DFT results

rev-vdW-DF2 run on adlayer of C2H5 on Al-terminated D023-ZrAl3(110), 1.47 nm² cell (remark: not checked against measurements; the surface itself rearranges) finished: average formation energy per adsorbate with respect to CH4 and H2 gases, 8.2 adsorbates/nm² = 1.42 eV
rev-vdW-DF2 run on atomic N overlayer on the Al-Ru co-terminated (110) face of RuAl, 1.01 nm² cell (remark: not checked against measurements; the surface itself rearranges; at best metastable in rev-vdW-DF2; may be far too high, as forms that rebuild the surface were set aside) finished: average formation energy per adsorbate with respect to N2 gas, 13.8 adsorbates/nm² = -0.14 eV
RPBE//rev-vdW-DF2 run on P adatoms on Al/Cu-terminated η2-CuAl(001), axes b < c < a, 1.23 nm² cell (remark: not checked against measurements; the surface itself rearranges; lies above a mixture of thinner and denser layers in rev-vdW-DF2) finished: average formation energy per adsorbate with respect to PH3 and H2 gases, 7.3 adsorbates/nm² = -0.43 eV, average formation energy per adsorbate with respect to PH3 and H2 gases, 8.1 adsorbates/nm² = -0.33 eV
optB88-vdW//rev-vdW-DF2 run on an adlayer of atomic C on Ir(100), 1.19 nm² cell (remark: the surface itself rearranges; lies above a mixture of thinner and denser layers in rev-vdW-DF2) finished: average formation energy per adsorbate with respect to CH4 and H2 gases, 8.4 adsorbates/nm² = 1.45 eV, average formation energy per adsorbate with respect to CH4 and H2 gases, 11.8 adsorbates/nm² = 1.78 eV
optB88-vdW//rev-vdW-DF2 run on an adlayer of atomic O on Al/Cu-terminated θ-CuAl2(101), 1.41 nm² cell (remark: not checked against measurements; lies above a mixture of thinner and denser layers in rev-vdW-DF2) finished: average formation energy per adsorbate with respect to O2 gas, 2.1 adsorbates/nm² = -4.33 eV, average formation energy per adsorbate with respect to O2 gas, 4.3 adsorbates/nm² = -4.28 eV
RPBE//rev-vdW-DF2 run on SiCl/Rh(100), 1.16 nm² cell (remark: at best metastable in rev-vdW-DF2; a forced packing, past saturation) finished: ΔEf per adsorbate at θ = 11.2 nm⁻² (ref. SiH4(g), HCl(g), H2(g)) = -1.88 eV
optB88-vdW//rev-vdW-DF2 run on nickel adatom layer on the aluminum-terminated NiAl(100) surface, 1.0 nm² cell (remark: not checked against measurements; lies above a mixture of thinner and denser layers in rev-vdW-DF2) finished: average formation energy per adsorbed species at 14.1 per square nanometre, referred to solid nickel = -0.19 eV, average formation energy per adsorbed species at 16.1 per square nanometre, referred to solid nickel = -0.13 eV
rev-vdW-DF2 run on Al-terminated Ni2Al3(10-11) with an adlayer of CH3CH(CH2)CH3, 1.21 nm² cell (remark: not checked against measurements; a forced packing, past saturation) finished: average formation energy per adsorbate with respect to CH4 and H2 gases, 5.8 adsorbates/nm² = 2.46 eV, average formation energy per adsorbate with respect to CH4 and H2 gases, 6.6 adsorbates/nm² = 3.04 eV, average formation energy per adsorbate with respect to CH4 and H2 gases, 8.3 adsorbates/nm² = 4.87 eV